Computed values

compound; space group; system; functional; result
IrSmSi(112) slab; I4_1md; -; RPBE; "barrier to splitting gaseous N2 in RPBE 1.36 eV; barrier to splitting adsorbed N2 in RPBE 1.61 eV; transition-state energy for splitting N2 in RPBE 1.36 eV; adsorption energy of whole N2 in RPBE -0.25 eV"
Rh/Ir(111) at −2% strain; -; -; VASP (RPBE); "lowest exchange energy with the second layer -0.06 eV; height of OH above the scaling line -0.01 eV; overpotential of oxygen reduction 1.18 V"
HfAsSe(111) slab; P4/nmm; -; r2SCAN+rVV10; work function 3.97 eV
tantalum-decorated Σ5(310) boundary of cobalt; -; -; our DFT code (PBE); "boundary energy 0.382 J/m²; segregation energy -1.08 eV per solute; embrittling potency -0.913 eV per solute; segregation energy of the least bound solute -1.08 eV"
GaAl2B3; P-3m1; -; DFT-r2SCAN; "density 4.04 g/cm³; energy above competing phases 61 meV/atom; cohesive energy 4.75 eV/atom; states at Fermi level 0.21 per eV per atom"
orthorhombic YF3; Pnma; -; DFT-r2SCAN; net magnetic moment 0.00 μB/atom
AlB2-type TiB2; -; -; DFT-r2SCAN; net magnetic moment 0.00 μB/atom
α-PtTi(100) slab; -; -; r2SCAN+rVV10; surface energy 2.29 J/m2
IrB; P-6m2; -; r2SCAN+rVV10; net magnetic moment 0.00 μB/atom
Si: silicon with 1 Pt and 1 H added, structure 1fd9b8; -; -; DFT-r2SCAN; energy from the start -0.71 eV
LiLa3; Pm-3m; (110) surface; DFT-PBE; work function 2.87 eV
VNa3O4; Pnma; compare: structure; PBEsol against the same structure; energy in PBEsol above the lower structure in its try's report 26 meV per atom